Calculated properties

Calculations on the reaction O-[C5H13O2Si]* + MoF6 → O-MoF5* + [C5H13O2Si]F at a full inhibitor layer of trimethoxy(propyl)silane (bound by Si(nPr)(OMe)3 + H* → SiC5H13O2* + CH4O; 2.8 per nm²) on amorphous SiO2 with 4.1 OH/nm² (in-plane cell area 1.45 nm²) with optB88-vdW//r²SCAN+rVV10 (remark: not checked against measurements; an unconfirmed saddle; one patch of a glass that a learned potential made; the slab has a lower form) yield an E_TS relative to the separated reactants of 0.99 eV and an activation energy E_a referenced to the adsorbed state of 1.38 eV.